Calculated properties

Formula  Space group  System  Theory  Result
Ba<sub>3</sub>Bi<sub>2</sub>O<sub>7</sub>  I4/mmm  (001) biaxial strain, ε = +1%  SCAN+rVV10  near-Fermi-level density of states (DOS, window half-width ≈ 0.4 eV) 0.138 states/eV per atom
Ir<sub>2</sub>Ga<sub>5</sub>  C2/c  uniaxially strained by -3% along [010]  HSE  near-Fermi-level density of states (DOS, window half-width ≈ 0.4 eV) 0.135 states/eV per atom; E(ε) − E(0) 9.370 meV per atom; uniaxial stress (+ tensile, − compressive) -6.250 GPa
W<sub>3</sub>MoSe<sub>4</sub>Te<sub>4</sub>  Pm  (001) biaxial strain, ε = +3%  r²SCAN+D3(BJ)  near-Fermi-level density of states (DOS, window half-width ≈ 0.4 eV) 0.292 states/eV per atom; E(ε) − E(0) 23.43 meV per atom; mean in-plane stress (negative in compression) 4.975 GPa
Mn<sub>5</sub>Pt  Cmmm  +3.38% shear deformation between [001] and [100]  LDA (VWN)  near-Fermi-level density of states (DOS, window half-width ≈ 0.4 eV) 1.126 states/eV per atom; maximum local spin moment 2.206 Bohr magnetons